Computed values

Formula & Symmetry & Theory & Wavenumber of the lowest-lying optical phonon at the Brillouin zone centre (negative if imaginary) [cm-1] & Orientation-averaged phonon thermal conductivity at 300 K [W/(m·K)] & Isotropic average of the lattice thermal conductivity tensor at 300 K in the absence of isotopic disorder [W/(m·K)] \\
\hline
In2GaAl3P6 & C222, #21 & r2SCAN & 78.82 & 29.57 & 29.77 \\